DFT results

tetragonal Br4 Cl2 Cs2 Ti1 (space group I4/mmm, No. 139), same cell size and shape as Rb2TiBr4Cl2 by PBEsol (remark: without LO-TO splitting) -> highest optical phonon frequency at Γ 341 1/cm